{"formula": "interstitial O near the interface of amorphous HfO2 on amorphous In2O3", "case": "6.8 Å into the amorphous In2O3 from interface 1, bonded to 1 In + 2 O at charge +2, bonded to 4 In at charge -2", "xc": "DFT-r2SCAN", "remark": "one site in one model; a metastable level in HSE06; the glass itself may hold the carrier; the defect moves or rebonds away from this site; its depth differs with its charge; the same calculation in HSE06 missed its lab check", "(+2/+1) charge transition level above the VBM of amorphous In₂O₃ [eV]": 0.89}